DFT results

r2SCAN meta-GGA run on orthorhombic Mg1 Se1 Te3 Zn3 (Pmm2, no. 25) finished: static dielectric constant = 9.5
HISS run on rhombohedral Bi1 La1 Mg2 O6 (R-3, no. 148) finished: elastic Debye temperature = 493.2 K
DFT (PBEsol) run on K2CdTe2 (Ibam) finished: electron effective mass = 0.21 electron masses
DFT (PBEsol) run on hexagonal Cu2 Ga2 Y1 Zr1 (P-6m2, no. 187) finished: lowest optical phonon at the zone centre (negative if imaginary) = 72.96 cm⁻¹
HSE06 hybrid DFT run on tetragonal Cd1 Co3 O4 (P-4m2, no. 115) (remark: not the ground state) finished: shear modulus (Hill average) = 31.24 GPa, Young's modulus (Hill average) = 86.97 GPa, elastic constant C11 = 200.3 GPa, elastic constant C12 = 83.41 GPa, elastic constant C13 = 124.8 GPa, elastic constant C33 = 145.0 GPa
r2SCAN meta-GGA run on tetragonal La2 Ni1 P2 (I4/mmm, no. 139), +3% biaxial strain in the (100) plane finished: volume = 26.0 Å³ per atom
OFR2 run on orthorhombic Ag3 Au1 La2 (Pmm2, no. 25), at 3 GPa finished: volume = 22.6 Å³ per atom
PBEsol+SOC run on tetragonal Li1 Sb1 Sr1 (P4/nmm, no. 129) finished: calculated band gap = 0.49 eV
DFT (PBEsol) run on monoclinic As2 Ge1 O8 Sr1 (C2/m, no. 12) finished: bulk modulus = 68 GPa
MACE-MPA-0 (machine-learned potential) run on tetragonal Ag1 Er2 Pd1 (P4/mmm, no. 123) finished: bulk modulus = 73 GPa
SCAN+rVV10 run on SnSiS2Se2 (C2) finished: electron effective mass = 0.68 electron masses
r2SCAN meta-GGA run on cubic CuBC4N4 (copper(I) tetracyanoborate) (P-43m, no. 215), -4.5% uniaxial strain along [001] finished: volume = 15.5 Å³ per atom
HSE06+BSE run on trigonal As2 O6 Ra1 (P-31m, no. 162) finished: binding energy of the lowest direct exciton = 0.684 eV, refractive index at 589 nm with excitons = 1.923
revTPSS run on rhombohedral ordered Sr0.5Ca0.5O (R-3m, no. 166) finished: hole mass (harmonic mean over directions) = 0.829 m_e
DFT (PBEsol) run on trigonal Bi2 Hf3 Nb1 P2 (P3m1, no. 156) finished: formation energy = -0.78 eV per atom
evGW0@r²SCAN run on triclinic Li2 S2 Sc1 Se2 Tl1 (P1, no. 1), -0.75% uniaxial strain along [010] finished: calculated smallest direct gap = 3.527 eV
DFT (PBEsol) run on orthorhombic Ni2 O4 Pd1 (Cmmm, no. 65) (remark: not the ground state; doubtful: two programs disagree under PBEsol) finished: formation energy = -0.48 eV per atom
optB86b-vdW run on hexagonal Al1 Au1 C2 V4 (P-6m2, no. 187) finished: calculated band gap = 0.00 eV
DFT (PBEsol) run on triclinic ordered TaAs1.25P0.75 (P1, no. 1) finished: highest zone-centre vibration of the computed cell = 371.9 cm⁻¹, energy of mixing from TaP2 and TaAs2 in the C2/m structure = 13.24 meV/atom
r2SCAN meta-GGA run on tetragonal Ge1 Hf1 P1 (P4/nmm, no. 129) finished: density of states within about 0.2 eV of the Fermi level = 0.295 states/eV per atom
DFT-LDA run on trigonal ordered GaSe0.5S0.5 (P3m1, no. 156) finished: volume = 22.1 Å³ per atom
DFT (PBEsol) run on rhombohedral ordered Mg0.5Hg0.5S (R-3m, no. 166), at 2 GPa finished: volume = 22.8 Å³ per atom
MS2 run on trigonal C2 Mo1 N1 Zr2 (P-3m1, no. 164) finished: density of states within about 0.2 eV of the Fermi level = 0.327 states/eV per atom
DFT (PBEsol) run on tetragonal Li2 P1 Rb1 S4 (I-42m, no. 121) finished: elastic Debye temperature = 296.5 K
HSE06 hybrid DFT run on monoclinic Br3 Cl1 Hg1 Na2 (Cm, no. 8) (remark: without LO-TO splitting) finished: highest zone-center phonon = 278 cm⁻¹
HSE06 hybrid DFT run on orthorhombic B3 V2 (Cmcm, no. 63), +2% biaxial strain in the (001) plane, other dimensions held finished: density of states within about 0.2 eV of the Fermi level = 0.309 states/eV per atom, energy relative to the unstrained cell = 15.15 meV/atom, mean in-plane stress, positive in tension = 14.32 GPa
HSE06 hybrid DFT run on trigonal Br6 In1 Mg1 Rb1 (P312, no. 149) finished: electron effective mass = 0.59 electron masses
SCAN run on Cd5MgS4Se2 (Pmm2) finished: calculated smallest direct gap = 1.520 eV
HSE06+D3 run on 3R-WS2 (R3m), -0.8% uniaxial strain along [1-100] finished: mean transverse strain = 0.176 %
r2SCAN meta-GGA run on tetragonal Ag1 Ga2 Li1 Te4 (I-4, no. 82) finished: electron effective mass = 0.16 electron masses
PET-MAD-S 1.6+D3(BJ) (machine-learned potential) run on rhombohedral H1 Nb1 S2 (R3m, no. 160) finished: elastic constant C44 = 7.18 GPa, Poisson's ratio (Hill average) = 0.275
vdW-DF2 run on tetragonal Pd2 Pt1 Sn1 (P4/mmm, no. 123), -4.5% biaxial strain in the (001) plane (remark: without LO-TO splitting) finished: highest zone-center phonon = 184 cm⁻¹